compound & case & theory & result \\
\hline
wadeite (K2ZrSi3O9) & point defect H_i & r²SCAN with HSE06 band edges & (-1/+1) charge transition level above the VBM 4.46 eV; (-1/+1) charge transition level below the CBM 2.22 eV \\
monoclinic Ga2O3 & Al_Ga-C_O & HSE06 & association energy (Fermi energy at the conduction band edge, energy cost of separating the pair) -0.54 eV; association energy (neutral pair from neutral constituents, energy cost of separating the pair) -0.51 eV \\